Calculated properties

With r2SCAN+rVV10, we obtain for ScAg3Sb2 [Amm2] a density of 7.82 g/cm³, an energy above competing phases of 31 meV/atom, a cohesive energy of 3.56 eV/atom and a states at Fermi level of 0.25 per eV per atom.

Calculations on TiFeGe [P-62m] with r2SCAN yield a density of 6.93 g/cm³, an energy above competing phases of 17 meV/atom, a cohesive energy of 4.91 eV/atom and a states at Fermi level of 0.51 per eV per atom.

Calculations on BiNi2TiO6 [R3] with r2SCAN+U+rVV10 yield a density of 7.03 g/cm³ and an energy above competing phases of 50 meV/atom.

Calculations on Ba3Cu2O5 [Immm] with r2SCAN yield a density of 6.33 g/cm³, an energy above competing phases of 26 meV/atom and a cohesive energy of 4.84 eV/atom.

Calculations on Th3Mo2Os5 [P-6m2] with r2SCAN yield a density of 15.91 g/cm³, an energy above competing phases of 49 meV/atom, a cohesive energy of 7.14 eV/atom and a states at Fermi level of 0.95 per eV per atom.

Calculations on Mg2ZrCr [P4/nmm] with r2SCAN yield a density of 3.90 g/cm³, an energy above competing phases of 68 meV/atom, a cohesive energy of 3.09 eV/atom and a states at Fermi level of 0.55 per eV per atom.

Calculations on InAlHfO5 [P-1] with r2SCAN+rVV10 yield a density of 6.71 g/cm³ and a cohesive energy of 6.40 eV/atom.

Calculations on antimony dioxide [P-1] with r2SCAN yield a density of 4.81 g/cm³, an energy above competing phases of 76 meV/atom and a cohesive energy of 4.16 eV/atom. When SbO2 (phase not stated) is measured, the density is 6.641 g/cm³ (powder, specific gravity, heated at 740-830 C for 21 h) and the cohesive energy is 4.1853 eV per atom (0 K).

Calculations on Cd3InCr8AsS15 [Pm] with r2SCAN yield a density of 4.30 g/cm³, an energy above competing phases of 21 meV/atom and a cohesive energy of 3.84 eV/atom.

With r2SCAN, we obtain for Ca3Ga3As4 [C2/m] a density of 4.43 g/cm³, an energy above competing phases of 92 meV/atom and a cohesive energy of 3.48 eV/atom.

Calculations on Mo16Co13Si19 [Amm2] with r2SCAN yield a density of 8.09 g/cm³, an energy above competing phases of 35 meV/atom, a cohesive energy of 5.40 eV/atom and a states at Fermi level of 0.50 per eV per atom.

Calculations on Zn2GeN2 [P3m1] with r2SCAN yield a density of 5.72 g/cm³, an energy above competing phases of 384 meV/atom, a cohesive energy of 3.17 eV/atom and a states at Fermi level of 0.24 per eV per atom.